Within DFT-r2SCAN, Y diffusion via vacancies in Ir (iridium) (space group #225) (on Ir's site, paired with a vacancy of Ir) is found to have a QTAIM (Bader) net atomic charge of Y at the saddle point of 1.67 e, a magnetic moment of Y at the transition state of 0 Bohr magnetons, a saddle-point relaxation volume of 6.4 Å3 and a d_min(Y-Ir) at the TS of 2.70 angstrom.